Within rev-vdW-DF2, N$_2$H$_4$* + F* → NH$_2$NH* + HF* over Mo(321) at an F precoverage of 10.8 per nm² (slab cell with a surface area of 1.11 nm²) (remark: this method missed its lab check on clean surfaces' barriers; the layer rearranges into a higher form than its reference, and a lower one may exist) is found to have an activation barrier from the separately adsorbed reactants of 0.94 eV.